Calculated properties

formula, system, theory, remark, result
amorphous 1:3:2 indium-gallium-zinc oxide, "O atom (bonded to 2 Ga and 1 Zn; 3.64 Å from the defect) at interstitial H (charge +1; as a hydroxyl; nearest metals Ga at 2.4 Å, Zn at 2.5 Å, Zn at 2.8 Å, Zn at 2.9 Å and Zn at 2.9 Å)", HSE06 on r2SCAN geometries, such values missed their lab check; a learned potential made the glass, ¹⁷O NMR quadrupolar coupling parameter C_Q 5.07 MHz
low-density a-InGaZnO₄ model with ρ = 5.24 g·cm⁻³, "O atom (bonded to 2 Ga and 1 Zn; to 3 Ga and 1 Zn without the defect; 2.76 Å from the defect) at interstitial H (charge -1; as H on metal; nearest metals Ga at 1.6 Å, In at 2.7 Å, Ga at 2.7 Å, Ga at 2.9 Å and Zn at 2.9 Å)", HSE06 on r2SCAN geometries, "such values missed their lab check; a learned potential made the glass; usually not the lowest form at this charge; the sign means little, as η is near 1", ¹⁷O NMR quadrupolar coupling parameter C_Q -3.61 MHz
amorphous gallium-zinc oxide (5:1 Ga:Zn), "O atom (bonded to 3 Ga; to 4 Ga without the defect; 3.34 Å from the defect) at an O vacancy holding one H (charge +1; as H on metal; the missing O was bonded to 2 Ga and 1 Zn; nearest metals Ga at 1.9 Å, Ga at 2.0 Å, Ga at 3.2 Å, Ga at 3.3 Å and Zn at 3.5 Å)", HSE06 on r2SCAN geometries, such values missed their lab check; a learned potential made the glass, ¹⁷O NMR quadrupolar coupling parameter C_Q -3.38 MHz
amorphous 2:1:1 indium-gallium-zinc oxide, "O atom (bonded to 2 In and 1 Zn; 3.20 Å from the defect) at an O vacancy holding two H (charge +2; as one H on metal and a hydroxyl; the missing O was bonded to 4 In; nearest metals In at 2.0 Å, In at 2.3 Å, In at 2.4 Å, In at 2.7 Å and In at 3.6 Å)", r2SCAN meta-GGA, such values missed their lab check; a learned potential made the glass, ¹⁷O NMR quadrupolar coupling parameter C_Q 5.11 MHz; EFG asymmetry parameter η 0.36
amorphous 4:1:1 indium-gallium-zinc oxide, "O atom (bonded to 2 In and 1 Zn at 1.91 to 2.11 Å), defect-free, quenched sample 2", HSE06 on r2SCAN geometries, such values missed their lab check; a learned potential made the glass, ¹⁷O NMR quadrupolar coupling parameter C_Q 5.76 MHz
amorphous In-Ga oxide (In:Ga = 3:1), "O atom (bonded to 3 In and 1 Ga; to 2 In and 1 Ga without the defect; 2.06 Å from the defect) at an O vacancy (charge +2; the missing O was bonded to 2 In and 2 Ga; nearest metals In at 2.2 Å, Ga at 2.4 Å, In at 2.5 Å, Ga at 2.6 Å and Ga at 3.4 Å)", LAK on r2SCAN geometries, such values missed their lab check; a learned potential made the glass; includes a lasting rearrangement of the glass, ¹⁷O NMR quadrupolar coupling parameter C_Q 3.38 MHz
amorphous In-Ga oxide (In:Ga = 2:1), "O atom (bonded to 1 In and 2 Ga at 1.92 to 2.13 Å), defect-free, quenched sample 2", r2SCAN with semicore states, such values missed their lab check; a learned potential made the glass, ¹⁷O NMR quadrupolar coupling parameter C_Q -3.50 MHz
amorphous 3:1:2 indium-gallium-zinc oxide, "O atom (bonded to 3 In and 1 Ga at 1.94 to 2.28 Å), defect-free, quenched sample 4", HSE06 on r2SCAN geometries, such values missed their lab check; a learned potential made the glass, ¹⁷O NMR quadrupolar coupling parameter C_Q -2.97 MHz
amorphous 10:1:1 indium-gallium-zinc oxide, "O atom (bonded to 4 In; 3.27 Å from the defect) at interstitial H (charge +1; as a hydroxyl; nearest metals Ga at 2.4 Å, In at 2.6 Å, In at 2.9 Å, In at 3.1 Å and In at 3.3 Å)", r2SCAN meta-GGA, "such values missed their lab check; a learned potential made the glass; includes a lasting rearrangement of the glass; the sign means little, as η is near 1", ¹⁷O NMR quadrupolar coupling parameter C_Q -1.25 MHz; EFG asymmetry parameter η 0.91
amorphous 1:1:4 indium-gallium-zinc oxide, "O atom (bonded to 2 In and 2 Zn; 2.95 Å from the defect) at an O vacancy (charge +2; the missing O was bonded to 1 In and 3 Zn; nearest metals Zn at 2.0 Å, Zn at 2.3 Å, In at 2.4 Å, Zn at 2.6 Å and Zn at 3.3 Å)", HSE06 on r2SCAN geometries, "such values missed their lab check; a learned potential made the glass; the sign means little, as η is near 1", ¹⁷O NMR quadrupolar coupling parameter C_Q 3.83 MHz
amorphous 1:2:1 indium-gallium-zinc oxide, "O atom (bonded to 2 In and 1 Ga at 1.91 to 2.10 Å), defect-free, quenched sample 2", r2SCAN with semicore states, such values missed their lab check; a learned potential made the glass, ¹⁷O NMR quadrupolar coupling parameter C_Q 4.97 MHz
amorphous Ga-Zn oxide (Ga:Zn = 1:2), "O atom (bonded to 2 Ga and 1 Zn; 2.38 Å from the defect) at an O vacancy (charge +2; the missing O was bonded to 4 Zn; nearest metals Zn at 2.2 Å, Zn at 2.6 Å, Zn at 3.0 Å, Ga at 3.1 Å and Zn at 3.2 Å)", LAK on r2SCAN geometries, such values missed their lab check; a learned potential made the glass, ¹⁷O NMR quadrupolar coupling parameter C_Q 3.98 MHz